Compound & Space group & Case & Method & Result \\
\hline
HgZn3S4 & P3m1 & -1.5% biaxial strain in the (0001) plane & PET-OMat-S (machine-learned potential) & E(ε) − E(0) 3.632 meV atom⁻¹; average in-plane stress (tensile positive) -1.841 GPa \\
monoclinic HfRu₂IrO₈ & P2/m, No. 10 & - & PBEsol & density of states N(E) averaged over approximately E_F ± 0.4 eV 0.551 states/eV per atom \\